First-principles data

MoO2Cl2 adsorbed on a full inhibitor layer of (dimethylamino)trimethylsilane (bound by SiMe3(NMe2) → SiC5H14N* + ½ H2; 1.9 per nm²), less one molecule per cell, on bare cubic TaN(100), distorted (1.54 nm² cell) was studied in r²SCAN+rVV10 (remark: a better pose may have been missed; its electronic state is in doubt; the ideal slab's distortion is peculiar to this cell), where its d_min(Cl_molecule–Ta_surface) equals 2.42 Å, its d_min(O_molecule–Ta_surface) equals 1.88 Å, its z(Mo, precursor) − z(top heavy atom, undisturbed layer) equals -2.9 Å and its sum of the Bader net atomic charges over the adsorbed molecule equals -1.92 e.
The reaction Co(C5H5)* + H2 → CoH* + CpH on amorphous Si3N4 with 4.3 NH2 and 4.3 NH per nm², carrying the product of N-H* + CoCp2 → N-Co(C5H5)* + CpH (surface cell area 1.16 nm², p = 10 Pa) was studied in transition-state theory on r²SCAN+rVV10 (remark: not checked against measurements; its edge-sharing tetrahedra may be unusually reactive; one patch of a glass that a learned potential made; the precursor's own reaction is doubtful; the reference surface relaxed to a lower form; the slab has a lower form), where its log10(k_rev/s⁻¹) at 250 °C equals 12.9, its Arrhenius activation energy for desorption of the gaseous product at 250 °C equals 1.05 eV, its log₁₀ of the Arrhenius prefactor for desorption of the gaseous reaction product, in s⁻¹, at 250 °C equals 17.3, its log10 k in s⁻¹ for the product desorption step at 250 °C equals 7.1 and its log10 of the reaction probability at 250 °C equals -12.0.
The reaction Hf(OiPr)4 → Hf(OiPr)3* + OiPr* (Hf(OiPr)4 = tetraisopropoxohafnium) on amorphous HfO2 with 6.7 OH per 100 Å² of surface (cell footprint 2.39 nm²) was studied in r²SCAN+rVV10 (remark: this method missed its lab check on barriers; one patch of a glass that a learned potential made; other bonds change too; the saddle may be that of another motion), where its Ea from the adsorbed state equals 1.53 eV and its ETS relative to the separated reactants equals -1.94 eV.
The reaction MoO2Br* + H2 → MoHOBr(OH)* on Cu2O(100) with 5.6 bridging OH per nm² (a model of copper's native oxide), carrying the product of O-H* + MoO2Br2 → O-MoO2Br* + HBr (1.43 nm² cell) was studied in rev-vdW-DF2//r²SCAN+rVV10 (remark: not checked against measurements; the path was followed in a higher electronic state), where its energy change of reaction from isolated reactants to adsorbed products equals 0.49 eV.
The reaction hexyne → C6H9* + H* (by C-H scission; hexyne = 3-hexyne) on OH-terminated disordered RuO2 layer on Ru(0001) at 3.8 OH/nm², modelling native ruthenium oxide (surface cell area 1.57 nm², p = 10 Pa) was studied in transition-state theory on rev-vdW-DF2//r²SCAN+rVV10 (remark: this method missed its lab check on sticking probabilities; its electronic state is in doubt; one patch of a glass that a learned potential made; the product can fall back, so it assumes a further step that takes 1 s; with estimated vibrations), where its common logarithm of the net per-site reaction rate in s⁻¹ at 150 °C, competition from other reactions ignored equals -9.9, its common logarithm of the net per-site reaction rate in s⁻¹ at 250 °C, competition from other reactions ignored equals -11.0, its common logarithm of the net per-site reaction rate in s⁻¹ at 350 °C, competition from other reactions ignored equals -11.7 and its common logarithm of the net per-site reaction rate in s⁻¹ at 450 °C, competition from other reactions ignored equals -12.2.
The reaction O-H* + MoO2Cl2 → O-MoO2Cl* + HCl at a full inhibitor layer of butylsilane (bound by SiH3(nBu) + H* → SiC4H11* + H2; 2.7 per nm²) on amorphous Al2O3 with 7.2 OH per 100 Å² of surface (cell footprint 1.11 nm²) was studied in rev-vdW-DF2//r²SCAN+rVV10 (remark: not checked against measurements; one patch of a glass that a learned potential made; the slab has a lower form), where its ETS relative to the separated reactants equals -0.24 eV, its Ea from the adsorbed state equals 0.38 eV, its energy change of reaction from isolated reactants to adsorbed products equals -0.55 eV and its ΔEr for non-interacting reactants going to non-interacting products equals -0.21 eV.
The reaction [C4H11O3Si]H* + HfCp(NMe2)3 → [C4H11O3Si]Hf(C5H5)(NMe2)2* + HNMe2 (HfCp(NMe2)3 = (cyclopentadienyl)tris(dimethylamido)hafnium) at a full inhibitor layer of butyltrihydroxysilane (bound by Si(nBu)(OH)3 → SiC4H11O3* + ½ H2; 5.4 per nm²), less one molecule per cell, on bare Cu(111) surface (cell footprint 1.48 nm²) was studied in rev-vdW-DF2//r²SCAN+rVV10 (remark: not checked against measurements; from a constrained structure, not a true saddle; the reference layer relaxed to a lower form), where its ETS relative to the separated reactants equals 2.43 eV and its Ea from the adsorbed state equals 2.93 eV.
GaCl3 adsorbed on a full inhibitor layer of (dimethylamino)trimethylsilane (bound by SiMe3(NMe2) + H* → SiC3H9* + C2H7N; 2.8 per nm²) on amorphous SiO2 with 4.1 OH per 100 Å² of surface (cell footprint 1.45 nm²) was studied in rev-vdW-DF2//r²SCAN+rVV10 (remark: not checked against measurements; one patch of a glass that a learned potential made; the slab has a lower form), where its molecular E_ads, negative for exothermic adsorption equals -0.54 eV.
Within transition-state theory on rev-vdW-DF2//r²SCAN+rVV10, tetrakis(ethylmethylamido)hafnium adsorbed on Cl/Si(100)-(2×1) at one Cl per dimer atom (surface cell area 1.18 nm², p = 10 Pa) (remark: not checked against measurements; an electron probably moves on adsorption; crowded by its periodic images) is found to have a log10 of the equilibrium fractional coverage by the intact molecule at 250 °C, ignoring reactions of -9.5.
Within transition-state theory on optB88-vdW//r²SCAN+rVV10, the reaction [C4H9S]* + MoO2(acac)2 → acac* + [C4H9S]MoO2(acac) (MoO2(acac)2 = bis(acetylacetonato)dioxomolybdenum) at a full inhibitor layer of butanethiol (bound by BuSH → C4H9S* + ½ H2; 6.1 per nm²) on bare W(110) surface (surface cell area 1.48 nm², p = 10 Pa) (remark: not checked against measurements; from a constrained structure, not a true saddle; its electronic state is in doubt; the final products' energy is unknown; with estimated vibrations) is found to have a common logarithm of the net per-site reaction rate in s⁻¹ at 150 °C, competition from other reactions ignored of -96.3, a common logarithm of the net per-site reaction rate in s⁻¹ at 250 °C, competition from other reactions ignored of -79.1 and a common logarithm of the net per-site reaction rate in s⁻¹ at 350 °C, competition from other reactions ignored of -67.3.
The reaction HfCp2Me2 → C12H15Hf* + H* (by C-H scission; HfCp2Me2 = bis(cyclopentadienyl)dimethylhafnium) at a full inhibitor layer of trimethoxy(propyl)silane (bound by Si(nPr)(OMe)3 → SiC6H15O3* + ½ H2; 1.9 per nm²) on bare Ru(0001) surface (cell footprint 1.57 nm²) was studied in optB88-vdW//r²SCAN+rVV10 (remark: not checked against measurements; the inhibitors move aside, over an unknown barrier), where its energy change of reaction from isolated reactants to adsorbed products equals -0.01 eV.
Within transition-state theory on optB88-vdW//r²SCAN+rVV10, the reaction Ru(PhEt)(Et-chd) → RuC8H12* + C8H10* (and then C8H10 leaves to the gas; Ru(PhEt)(Et-chd) = (1-ethyl-1,4-cyclohexadiene)(ethylbenzene)ruthenium) on amorphous Ta2O5 with 4.7 OH per nm² (1.27 nm² cell, gas at 10 Pa) (remark: r2SCAN+rVV10 missed its lab check on sticking probabilities; a lower path may exist; an upper limit; crowded by its periodic images; one patch of a glass that a learned potential made; the saddle may be that of another motion; the slab has a lower form) is found to have a common logarithm of the net per-site reaction rate in s⁻¹ at 150 °C, competition from other reactions ignored of -6.3, a common logarithm of the net per-site reaction rate in s⁻¹ at 250 °C, competition from other reactions ignored of -2.7, a common logarithm of the net per-site reaction rate in s⁻¹ at 350 °C, competition from other reactions ignored of -2.0 and a common logarithm of the net per-site reaction rate in s⁻¹ at 450 °C, competition from other reactions ignored of -1.9.